With ωB97M-V//ωB97X-D3(BJ), we obtain for gaseous Ga(SiMe3)Cl2 (name: dichloro(trimethylsilyl)gallium) a contribution from outside the free atoms' occupied shells to the orbital emptied by vertical ionisation of 5 % and a r_rms (ionized orbital, vertical ionization) of 2.4 Å.